Calculated properties

| formula | space group | case | theory | remark | result |
|---|---|---|---|---|---|
| Y<sub>6</sub>GaTe<sub>5</sub> | #12 | substitutional lanthanum impurity at the yttrium site (LaY) (site 1 of 2), 1-in-18 replacement | HSE06 | - | ΔE<sub>sub</sub> -0.36 eV |
| Y<sub>2</sub>Zr<sub>2</sub>O<sub>7</sub>(0 1 0) | #12 | 9.4-Å-thick slab | r2SCAN+D3(BJ)-ATM | - | surface energy 1.42 J/m^2 |
| MoNbSe4 | Pmma | - | r2SCAN | doubtful: it includes the strain energy of another functional's geometry | formation enthalpy -0.85 eV per atom |
| Ba<sub>2</sub>ZnAsSb | #11 | - | r2SCANh | - | calculated electronic band gap 1.13 eV |
| Ba<sub>2</sub>Se<sub>3</sub> | #109 | - | r2SCAN0 | - | calculated largest eigenvalue gap in the neighborhood of the Fermi level 2.448 eV; calculated occupied-unoccupied gap 2.448 eV |
| Sn<sub>5</sub>CdTe<sub>3</sub>Se<sub>3</sub> | #1 | - | r2SCAN | - | formation enthalpy -0.36 eV per atom |
| purple plague (AuAl<sub>2</sub>) | - | substitutional molybdenum impurity at the gold site (MoAu), x_Mo = 12.5% | r2SCAN | - | electronic density of states near the Fermi level (within about 0.4 eV) 0.326 states/eV per atom |
| Ti2Mo3Si3 | C2/c | Mn substituting for Ti, 1 in 8 | HSE06 | doubtful: it includes the strain energy of another functional's geometry | ΔE<sub>sub</sub> 1.57 eV |
| ZrBrCl | - | neutral Zr vacancy in a sheet, 36-atom cell | HSE06 | doubtful: a hybrid seldom loses a moment, so this one has probably kept a false state from its start | calculated largest eigenvalue gap in the neighborhood of the Fermi level 0.474 eV; total magnetic moment per cell 0.000 μ_B; maximum atom-resolved spin moment 0.001 μ_B |
| Zr<sub>4</sub>VN<sub>4</sub>(1 1 0) | #87 | 9.8-Å-thick slab | r2SCAN+rVV10 | - | electronic density of states near the Fermi level (within about 0.2 eV) 0.410 states/eV per atom |
| CoSb<sub>2</sub>O<sub>3</sub>Br<sub>2</sub> | #2 | two-dimensional (2D) nanosheet, 2L | vdW-DF2 | not the ground state | electron affinity (EA) 4.92 eV |
| IrPd3Ni4Si8 | Cm | neutral Ni vacancy (site 2 of 3), 32-atom cell | HSE06 | - | electronic density of states near the Fermi level (within about 0.4 eV) 0.237 states/eV per atom |
| Pt<sub>2</sub>AuZn<sub>3</sub> | #123 | - | r2SCAN+SOC | - | calculated electronic band gap 0.00 eV |
| MgZr<sub>2</sub>Rh | #99 | neutral zirconium monovacancy (VZr) (4-fold site), periodic cell with 32 atoms | EV93 | - | electronic density of states near the Fermi level (within about 0.4 eV) 0.761 states/eV per atom |
| TiNbMnRu | F-43m | - | HISS | - | electronic density of states near the Fermi level (within about 0.2 eV) 0.205 states/eV per atom; mean carrier speed at the Fermi energy 4.978 10⁵ m/s |
| CsInF3 | R-3 | - | HSE06 | - | formation enthalpy -2.59 eV per atom |
| Sr2ScSbO6 | P21/c | (010) surface, 8.5 Å film | HSE12s | - | calculated smallest direct gap 4.071 eV |
| ScIrCoGa | F-43m | (110) surface, 6.4 Å film | BEEF-vdW | - | electronic density of states near the Fermi level (within about 0.2 eV) 0.644 states/eV per atom |
| CoPt<sub>4</sub>Ni<sub>3</sub>Si<sub>8</sub> | #6 | substitutional iron impurity at the platinum site (FePt) (site 1 of 4), 1-in-8 replacement | r2SCAN | - | lattice constant a 5.293 angstrom; lattice parameter b 3.438 angstrom; cell parameter along the c axis 11.61 angstrom; average of the 10 shortest interatomic distances from the doping site 2.513 angstrom; per-atom volume change ΔV/V<sub>0</sub> -1.653 % |
| Ni<sub>2</sub>CuAl<sub>2</sub>(11-20) | #156 | 4.0-Å-thick slab | r2SCAN | doubtful | electronic density of states near the Fermi level (within about 0.2 eV) 0.590 states/eV per atom |
| LaAg<sub>4</sub>Al<sub>2</sub> | - | (100) surface slab, thickness t ≈ 10 Å (ordered-cell indices), Au substitution at the outermost Ag sites | HSEsol | - | calculated electronic band gap 0.00 eV |
| D022 TaPd<sub>3</sub> | #139 | substitutional tin impurity at the palladium site (SnPd) (site 2 of 2), 1-in-27 replacement | HSE12s | - | electronic density of states near the Fermi level (within about 0.4 eV) 0.350 states/eV per atom |
| BiAlO3 | Pcca | (001) surface, 4.9 Å film | LDA | doubtful: it includes the strain energy of another functional's geometry | surface energy 1.13 J/m^2 |
| NbW<sub>3</sub>Si<sub>8</sub> | #123 | substitutional arsenic impurity at the silicon site (AsSi) (site 4 of 4), 1-in-32 replacement | r2SCAN | - | lattice constant a 3.228 angstrom; cell parameter along the c axis 15.82 angstrom; average of the 10 shortest interatomic distances from the doping site 2.684 angstrom; per-atom volume change ΔV/V<sub>0</sub> 0.361 % |
| Zr5Mo | P4/mmm | (101) surface, 12.7 Å film | HSE06 | doubtful: it includes the strain energy of another functional's geometry | surface energy 1.81 J/m^2 |
| ordered In<sub>0.5</sub>Ga<sub>0.5</sub>Te | #156 | - | r2SCAN+D3(BJ) | - | calculated largest eigenvalue gap in the neighborhood of the Fermi level 0.514 eV; calculated occupied-unoccupied gap 0.514 eV |
| Mg<sub>6</sub>TiO<sub>8</sub> | #225 | neutral interstitial titanium (Ti<sub>i</sub>), 30-atom cell, μ<sub>i</sub> = μ<sub>i</sub>(pure element) | PBEsol | - | formation energy 0.75 eV |
| CrRu<sub>3</sub>(1 0 0) | #44 | 5.3-Å-thick slab | PBEsol | - | workfunction 4.57 eV |
| TiS<sub>3</sub> | #11 | substitutional iridium impurity at the titanium site (IrTi), 1-in-8 replacement | TM | doubtful: it includes the strain energy of another functional's geometry | ΔE<sub>sub</sub> 5.07 eV |
| MnWFeB<sub>2</sub> | #65 | - | TM | - | electronic density of states near the Fermi level (within about 0.4 eV) 0.674 states/eV per atom; spin polarization ratio near the Fermi energy -18.89 %; maximum atom-resolved spin moment 1.556 μ_B |
| V3Mo8 | C2/m | (100) surface, 9.4 Å film | BEEF-vdW | - | calculated electronic band gap 0.00 eV |
| full-Heusler MnCo<sub>2</sub>Si | - | substitutional titanium impurity at the cobalt site (TiCo), 1-in-16 replacement | PBEsol | doubtful | electronic density of states near the Fermi level (within about 0.4 eV) 0.505 states/eV per atom; spin polarization ratio near the Fermi energy 32.88 %; total magnetic moment per cell 35.69 μ_B; maximum atom-resolved spin moment 2.850 μ_B |